Calculated properties

Compound  Space group  System  Theory  Remark  Result
Te2As2Se  R-3m, #166  two-dimensional (2D) nanosheet, 3 layers  LAK  -  VBM depth below vacuum 4.7 eV
strontium calcium oxide (SrCaO4)  C2/m, #12  -  LDA  doubtful: it includes the strain energy of another functional's geometry  heat of formation -2.3 eV per atom
intermetallic La3Ag2Zn(110) surface  P4/mmm, #123  5.3 Å film  PET-OMAD-S (machine-learned potential)  -  surface energy σ 0.7 J/m^2
La6IrO12  R-3  neutral O vacancy (next to 1 Ir), 38-atom cell  DSH  doubtful  calculated width of the largest electronic gap close to EF 2.530 eV